{"formula": "reaction Mo((CH3)3CNH)(NH2)* + H* → Mo(NH2)* + (CH3)3CNH2* on Mo/N-terminated β-Mo2N(001)", "xc": "harmonic transition-state theory on optB88-vdW//rev-vdW-DF2", "remark": "the same calculation in rev-vdW-DF2 missed its lab check on barriers; only an estimate, as no saddle converged", "base-10 logarithm of the per-site reverse rate constant in s⁻¹ at 300 °C and unit coverages": 6.6}
{"formula": "H2* → 2 H* on F-precovered Mo(110) (10.7 F/nm²)", "case": "A = 1.12 nm²", "xc": "harmonic transition-state theory on rev-vdW-DF2", "remark": "this method missed its lab check on clean surfaces' barriers; the layer has a lower arrangement that the search missed", "base-10 logarithm of the per-site reverse rate constant in s⁻¹ at 300 °C and unit coverages": 3.8, "log10 γ (reaction probability per gas-phase collision with the surface, no blocking by the layer, 300 °C)": -1.8}
{"formula": "NbF(a) → Nb(a) + F(a) dissociation step on the Si-terminated NbSi2(10-12) facet", "xc": "harmonic transition-state theory on rev-vdW-DF2", "remark": "this method missed its lab check on barriers; the surface itself rearranges; the saddle has no imaginary mode on a rigid slab; an earlier saddle may be higher", "base-10 logarithm of the per-site reverse rate constant in s⁻¹ at 300 °C and unit coverages": 13.1}
{"formula": "dissociation of adsorbed WOF4 into WF4* and O* on Si-terminated t-WSi2(112) (tetragonal)", "xc": "harmonic transition-state theory on r2SCAN+rVV10//rev-vdW-DF2", "remark": "the same calculation in rev-vdW-DF2 missed its lab check on barriers; the surface itself rearranges; a lower path, on which other bonds change too, may exist; only an estimate, as no saddle converged", "base-10 logarithm of the per-site reverse rate constant in s⁻¹ at 300 °C and unit coverages": -6.5}